Computed values

Task: estimate the rev-vdW-DF2//r²SCAN+rVV10 result for the reaction SiH4(g) → SiH3* + H* (dissociative adsorption) at two neighbouring rebonded atoms at a step's foot (bare Si and bare Si) on clean, stepped (001) surface of silicon (2×1, SB steps, rebonded edge) (4.73 nm² surface cell) (remark: not checked against measurements; the steps were kept buckled, though a level form with spins is lower in some methods).
Answer: adsorption energy before reaction, E(adsorbed) − E(separated) -0.41 eV